Computed values

crystal & symmetry & system & theory & remark & result \\
\hline
K$_{2}$Se$_{3}$Te & Cc & - & PBEsol & - & D$_{calc}$ 3.682 g/cc; mean nearest-neighbour (NN) spacing 2.775 Å; length of lattice vector a 7.859 Å; b 13.72 Å; c-axis length 7.766 Å; conventional-cell β 107.5 ° \\
Cu$_{2}$NiO$_{2}$ & P$\bar{3}$m1 & - & PBEsol & - & average volume per atom 9.6 Å³ per atom \\
BaF$_{5}$Lu & P4/mmm & - & PBEsol & - & ΔH$_{f}$ -3.98 eV per atom \\
CdZn2SSe2 & I-4m2 & on the lattice of MgZn2SSe2 & PBEsol & without LO-TO splitting & highest-frequency Γ mode without LO–TO splitting 292 cm⁻¹ \\